Computed values

According to LC-ωPBE-D3(BJ)/SMD//B3LYP-D4, Si-Si bond breaking by H2O with the aid of F⁻(aq) for silicon modeled as a SiH2(SiH3)-SiH3 cluster (3 further explicit waters, etchant at 1 mol/L, direct path with no adduct) (remark: this method missed its lab check; rough, as its top isn't a saddle) has a free energy of activation ΔG_act (25 °C, max. rise from reactants or any prior minimum) of 127.6 kJ/mol and a log10(k_Eyring/s⁻¹) per bond at 25 °C with 1 mol/L etchant of -9.6.
At the LC-ωPBE-D3(BJ)/SMD//B3LYP-D4 level, the reaction of the F⁻ anion with SiH2(OH)–Ge(SiH3)3 (model compound for SiGe) that cleaves the Si–Ge linkage in water (3 further explicit waters, etchant at 1 mol/L, an alternative to the lowest path found, direct path with no adduct) (remark: this method missed its lab check; ωB97M-V's barriers for Ge and SiGe are far above those from measured etch rates) shows a free energy of activation ΔG_act (25 °C, max. rise from reactants or any prior minimum) of 82.4 kJ/mol.
At the r2SCAN-D4/SMD//B3LYP-D4 level, H3PO4-assisted hydrolysis of the Si–N bond in the silicon nitride cluster model Si(NHSiH3)(OH)2-NHSiH3 in aqueous solution (3 further explicit waters, etchant at 1 mol/L, associative path) (remark: this method missed its lab check; ωB97M-V's Si-N barriers are far below those from measured etch rates) shows an activation free energy at 25 °C (largest rise from the reactants or any earlier minimum, on or off the pathway) of 49.8 kJ/mol and a log10(k_Eyring/s⁻¹) per bond at 25 °C with 1 mol/L etchant of 4.1.
At the PBE0-D3(BJ)/SMD//B3LYP-D4 level, aq. Br2 oxidation of GaCl2(H2O)-SbH2 (Ga-Sb bond, GaSb cluster model) (3 further explicit waters, etchant at 1 mol/L, multistep oxidation) (remark: this method missed its lab check; rough, as its top isn't a saddle; B3LYP-D4 and ωB97M-V disagree, so the saddle may be misplaced; the metal has fewer neighbors than in many solids, so may react far more easily than its film; the metal may hold too few waters; ωB97M-V's barriers on metals are below measured ones) shows a free energy of activation ΔG_act (25 °C, max. rise from reactants or any prior minimum) of 16.5 kJ/mol and a log10(k_Eyring/s⁻¹) per bond at 25 °C with 1 mol/L etchant of 9.9.
At the PBE0-D3(BJ)/SMD//B3LYP-D4 level, the aqueous cleavage of the Si-O bond of Si(CH3)3-OSiH3 (a cluster model of a low-k organosilicate) by water (helped by H3PO4) (3 further explicit waters, etchant at 1 mol/L, direct path with no adduct) (remark: this method missed its lab check) shows a free energy of activation ΔG_act (25 °C, max. rise from reactants or any prior minimum) of 102.2 kJ/mol and a log10(k_Eyring/s⁻¹) per bond at 25 °C with 1 mol/L etchant of -5.1.
According to r2SCAN-D4/SMD//B3LYP-D4, the cleavage of the Sn–O bond by HF in water for the Sn(OH)3-OSn(OH)3 cluster model of SnO2 (2 further explicit waters, etchant at 1 mol/L, a path on which the metal first binds the new group) (remark: this method missed its lab check; the metal has fewer neighbors than in many solids, so may react far more easily than its film; the metal may hold too few waters; ωB97M-V's barriers on metals are below measured ones; forms with a further bridge, which can be much lower, were left out) has a free energy of activation ΔG_act (25 °C, max. rise from reactants or any prior minimum) of 42.9 kJ/mol and a log10(k_Eyring/s⁻¹) per bond at 25 °C with 1 mol/L etchant of 5.3.
At the DLPNO-CCSD(T)/CBS//B3LYP-D4 plus ωB97M-V/SMD solvation level, Si–O bond cleavage in Si(OH)3-OSiH3 (a cluster model of SiO2) by HF2⁻ in aqueous solution (no further explicit waters, etchant at 1 mol/L, associative path) (remark: this method missed its lab check; with so few waters the separated reactants lie too high, so the etchant seems too reactive) shows a free energy of activation ΔG_act (25 °C, max. rise from reactants or any prior minimum) of 35.8 kJ/mol and a log10(k_Eyring/s⁻¹) per bond at 25 °C with 1 mol/L etchant of 6.5.
At the r2SCAN-D4/SMD//B3LYP-D4 level, the aqueous reaction Si(NH2)F2-NH2 + HF + H3O⁺ (Si–N cleavage, silicon nitride cluster model) (3 further explicit waters, etchant at 1 mol/L, its parts already together, an alternative to the lowest path found, associative path) (remark: this method missed its lab check; rough, as a constrained structure stands in for a saddle; ωB97M-V's Si-N barriers are far below those from measured etch rates) shows a free energy of activation ΔG_act (25 °C, max. rise from reactants or any prior minimum) of 72.6 kJ/mol.
According to r2SCAN-D4/SMD//B3LYP-D4, oxidative attack by peroxyacetic acid on the Ge–H bond of Ge(OH)3-H in aqueous medium (3 further explicit waters, etchant at 1 mol/L, an alternative to the lowest path found, one-step oxidation) (remark: this method missed its lab check; ωB97M-V's barriers for Ge and SiGe are far above those from measured etch rates) has a free energy of activation ΔG_act (25 °C, max. rise from reactants or any prior minimum) of 66.1 kJ/mol.
According to DLPNO-CCSD(T)/CBS//B3LYP-D4 plus ωB97M-V/SMD solvation, the aqueous cleavage of the Si-Si bond of Si(SiH3)(OH)F-SiH3 (a cluster model of silicon) by HF2⁻ (3 further explicit waters, etchant at 1 mol/L, associative path) (remark: this method missed its lab check) has a free energy of activation ΔG_act (25 °C, max. rise from reactants or any prior minimum) of 61.9 kJ/mol and a log10(k_Eyring/s⁻¹) per bond at 25 °C with 1 mol/L etchant of 1.9.
At the ωB97M-V/C-PCM//B3LYP-D4 level, Si-C bond breaking by aqueous F⁻ etchant on SiC or SiCO (both represented by the Si(CH2SiH3)2F-CH2SiH3 cluster) (3 further explicit waters, etchant at 1 mol/L, associative path) (remark: this method missed its lab check) shows a free energy of activation ΔG_act (25 °C, max. rise from reactants or any prior minimum) of 153.6 kJ/mol and a log10(k_Eyring/s⁻¹) per bond at 25 °C with 1 mol/L etchant of -14.1.
According to LC-ωPBE-D3(BJ)/SMD//B3LYP-D4, the aqueous cleavage of the In-O bond of In(OH)2(H2O)-OSn(OH)3 (a cluster model of an oxide of In, Ga, Zn or Sn, such as IGZO or ITO) by HF (3 further explicit waters, etchant at 1 mol/L, a path on which the metal first binds the new group) (remark: this method missed its lab check; the metal has fewer neighbors than in many solids, so may react far more easily than its film; the metal may hold too few waters; ωB97M-V's barriers on metals are below measured ones; forms with a further bridge, which can be much lower, were left out) has a free energy of activation ΔG_act (25 °C, max. rise from reactants or any prior minimum) of 49.7 kJ/mol and a log10(k_Eyring/s⁻¹) per bond at 25 °C with 1 mol/L etchant of 4.1.
At the r2SCAN-D4/SMD//B3LYP-D4 level, the reaction of the F⁻ anion with Zr(OH)3–OZr(OH)3 (model compound for ZrO2) that cleaves the Zr–O linkage in water (3 further explicit waters, etchant at 1 mol/L, an alternative to the lowest path found, a path on which the metal first binds the new group) (remark: this method missed its lab check; the metal has fewer neighbors than in many solids, so may react far more easily than its film; the metal may hold too few waters; ωB97M-V's barriers on metals are below measured ones; forms with a further bridge, which can be much lower, were left out) shows a free energy of activation ΔG_act (25 °C, max. rise from reactants or any prior minimum) of 49.8 kJ/mol.
According to ωB97M-V/SMD//B3LYP-D4, the aqueous cleavage of the Si-O bond of SiF2-O in the ring SiF2O(SiH2O)2 (a cluster model of strained SiO2) by OH⁻ (3 further explicit waters, etchant at 1 mol/L, associative path) (remark: this method missed its lab check) has a free energy of activation ΔG_act (25 °C, max. rise from reactants or any prior minimum) of 37.3 kJ/mol and a log10(k_Eyring/s⁻¹) per bond at 25 °C with 1 mol/L etchant of 6.3.
According to r2SCAN-D4/SMD//B3LYP-D4, the aqueous cleavage of the Ge-Ge bond of Ge(GeH3)F2-GeH3 (a cluster model of germanium) by HF2⁻ (3 further explicit waters, etchant at 1 mol/L, an alternative to the lowest path found, associative path) (remark: this method missed its lab check; rough, as a constrained structure stands in for a saddle; ωB97M-V's barriers for Ge and SiGe are far above those from measured etch rates) has a free energy of activation ΔG_act (25 °C, max. rise from reactants or any prior minimum) of 130.0 kJ/mol.
According to ωB97M-V/SMD//B3LYP-D4, the wet-etch reaction in which aqueous HF2⁻ breaks the Si-Si bond of silicon modeled as a SiH2F-SiH3 cluster (3 further explicit waters, etchant at 1 mol/L, associative path) (remark: this method missed its lab check) has a free energy of activation ΔG_act (25 °C, max. rise from reactants or any prior minimum) of 65.8 kJ/mol, a log10(k_Eyring/s⁻¹) per bond at 25 °C with 1 mol/L etchant of 1.3 and a dilute-limit log k at 25 °C (k = second-order Eyring rate constant per bond in M⁻¹ s⁻¹) of 1.3.